| crystal | symmetry | case | functional | remark | result |
|---|---|---|---|---|---|
| clean Mo(110) | - | C atom (bonded to H, 2 C and Mg; one of 2 alike) of intact adsorbed MgCp2, at a coverage of 0.89/nm² | r2SCAN on r2SCAN+rVV10 geometries | partly dissociated, with a bond stretched by over 18% | ground-state partial charge on C from Bader analysis -0.27 e; screening electrons gained by the adsorbate with the core hole (Bader count, which overstates charge transfer) 0.87; range of initial-state C 1s core-level shifts among like atoms (max − min) 0.13 eV |
| clean W(110) | - | C atom (bonded to H, O and C, and to 2 W of the surface) of intact adsorbed butanal, at a coverage of 0.88/nm² | r2SCAN on r2SCAN+rVV10 geometries | - | ground-state partial charge on C from Bader analysis -0.02 e; QTAIM charge of C in the presence of the core hole, including the hole's charge -0.75 e; screening electrons gained by the adsorbate with the core hole (Bader count, which overstates charge transfer) 0.71 |
| hydroxylated anatase TiO2(001) at a terminal OH coverage of 4.7 nm⁻² | - | C atom (in C2H7O3Ti; bonded to 3 H and O; one of 2 alike) of the adsorbed product of the step O-Ti(OMe)3* + H2O → O-Ti(OH)(OMe)2* + MeOH (earlier: Ti(OMe)4 monomer binds at O-H and loses OMe as MeOH), at a coverage of 0.78/nm² | r2SCAN on r2SCAN+rVV10 geometries | the real surface's full reconstruction is left out; the product may have lower forms | ground-state partial charge on C from Bader analysis 0.50 e; QTAIM charge of C in the presence of the core hole, including the hole's charge -0.54 e; screening electrons gained by the adsorbate with the core hole (Bader count, which overstates charge transfer) 0.19; range of initial-state C 1s core-level shifts among like atoms (max − min) 0.32 eV |
| bare Ir(111) | - | C atom (in C8H20N2Si; bonded to 3 H and C; one of 6 alike) of reacted SiH2(NHtBu)2 (split into C8H20N2Si (on Ir) and 2 × H (on Ir)), coverage 0.63 per nm² | r2SCAN on r2SCAN+rVV10 geometries | other products may be lower | ground-state partial charge on C from Bader analysis -0.03 e; range of initial-state C 1s core-level shifts among like atoms (max − min) 0.48 eV |
| bare non-crystalline HfO2 | - | C atom (in C2H5O; bonded to 3 H and C) of reacted EtOH (split into C2H5O (on Hf) and H (on O)), at a coverage of 0.84/nm² | r2SCAN on r2SCAN+rVV10 geometries | one small patch, and a learned potential made the glass; other products may be lower | ground-state partial charge on C from Bader analysis 0.00 e; QTAIM charge of C in the presence of the core hole, including the hole's charge -1.13 e; screening electrons gained by the adsorbate with the core hole (Bader count, which overstates charge transfer) 0.12 |
| clean β-Si3N4(0001) surface | - | C atom (bonded to 3 H and N; C-N 1.50 Å) of intact adsorbed Sn(NMe2)4, at a coverage of 0.67/nm² | r2SCAN on r2SCAN+rVV10 geometries | the surface is metastable, as it has a lower form | ground-state partial charge on C from Bader analysis 0.17 e; QTAIM charge of C in the presence of the core hole, including the hole's charge -0.81 e; screening electrons gained by the adsorbate with the core hole (Bader count, which overstates charge transfer) 0.19 |
| TiSi2 (titanium disilicide) | Cmcm, #63 | carbon trapped by the titanium vacancy, 3 Si and 2 Ti around the carbon atom | DFT-r2SCAN | - | net Bader charge of carbon -2.48 e; Bader atomic volume of carbon 13.3 Å^3 |
| hydroxylated wurtzite ZnO(0001), with 5.6 bridging OH per nm² | - | C atom (in C2H3O2; bonded to 3 H and C) of the adsorbed product of the step OH* + AcOH → OAc* + H2O, coverage 0.92 per nm² | r2SCAN on r2SCAN+rVV10 geometries | the slab has an unscreened polarization field; the product may have lower forms | ground-state partial charge on C from Bader analysis -0.01 e; QTAIM charge of C in the presence of the core hole, including the hole's charge -1.09 e; screening electrons gained by the adsorbate with the core hole (Bader count, which overstates charge transfer) 0.14 |
| Si0.5Ge0.5(100), with OH on each dimer's Si and H on its Ge, on alternate sides of the row | - | C atom (in C5H13AlO; bonded to H, O and 2 C) of reacted AlMe2(OiPr) (turned into C5H14AlO2 (with OH from the slab, on Si)), coverage 0.82 per nm² | r2SCAN on r2SCAN+rVV10 geometries | one random arrangement of the alloy; other products may be lower; less sure, as electrons probably drifted into a level that the hole pulls down | QTAIM charge of C in the presence of the core hole, including the hole's charge -0.65 e; screening electrons gained by the adsorbate with the core hole (Bader count, which overstates charge transfer) 0.20 |
| hydroxyl-terminated bixbyite In2O3(111) with 3.4 bridging OH groups per square nanometer | - | C atom (in C4H13N2OSn; bonded to 3 H and N; one of 4 alike) of the adsorbed product of the step O-Sn(NMe2)3* + H2O → O-Sn(NMe2)2(OH)* + HNMe2 (earlier: Sn(NMe2)4 binds at O-H and loses NMe2 as HNMe2), at a coverage of 0.56/nm² | r2SCAN on r2SCAN+rVV10 geometries | the product may have lower forms | ground-state partial charge on C from Bader analysis 0.27 e; QTAIM charge of C in the presence of the core hole, including the hole's charge -0.79 e; screening electrons gained by the adsorbate with the core hole (Bader count, which overstates charge transfer) 0.18; range of initial-state C 1s core-level shifts among like atoms (max − min) 0.13 eV |
| 4H-silicon carbide | - | substitutional vanadium impurity at the Si site, 4H, q = +1, Si site (4 × C at 1.89–1.90 Å) | DFT-r2SCAN | - | average partial charge from Bader analysis of 4 carbon atoms 1.9 Å away from the defect center -2.33 e; average partial charge from Bader analysis of 11 silicon atoms 3.1 Å away from the defect center 2.72 e |
| clean α-Al2O3(1-102) | - | C atom (in C2H5S; bonded to 3 H and C) of reacted EtSH (split into C2H5S (on Al) and H (on O)), at a coverage of 0.82/nm² | r2SCAN on r2SCAN+rVV10 geometries | other products may be lower | ground-state partial charge on C from Bader analysis -0.06 e; QTAIM charge of C in the presence of the core hole, including the hole's charge -1.16 e; screening electrons gained by the adsorbate with the core hole (Bader count, which overstates charge transfer) 0.13 |